| Crystal | Symmetry | Method | Remark | Formation energy [eV/atom] |
|---|---|---|---|---|
| WCo$_4$ intermetallic | I4/m, tetragonal | r2SCAN+rVV10 | - | 0.1 |
| Mn2Al | I4/mmm | PBEsol | - | -0.3 |
| TiMoMgC | P63mc | r²SCAN | - | -0.3 |
| Ta$_6$AgAu intermetallic | Pm$\bar{3}$, cubic | r²SCAN | - | 0.1 |
| FeRu5Si4 | P4/mmm | r²SCAN | not the ground state | -0.6 |
| hafnium indium telluride HfInTe$_2$ | R$\bar{3}$m, rhombohedral | mBEEF | - | -0.5 |
| barium strontium ruthenium oxide BaSrRu$_2$O$_6$ | P3m1, trigonal | TPSS | doubtful: it includes the strain energy of another functional's geometry | -1.8 |
| Ba3SiSe | Imma | WC | doubtful: it includes the strain energy of another functional's geometry | -0.9 |
| NbAg$_3$S$_3$Te | R3m, rhombohedral | PET-MAD-S 1.6 (machine-learned potential) | - | -0.5 |
| Be$_4$HgSSe$_4$ | R3m, rhombohedral | PBEsol | - | -0.6 |
| Ag$_8$Cu intermetallic | P$\bar{3}$m1, trigonal | LAK | doubtful: it includes the strain energy of another functional's geometry | 0.1 |
| AlB$_4$P$_4$Sb | Imm2, orthorhombic | PBEsol | - | -0.1 |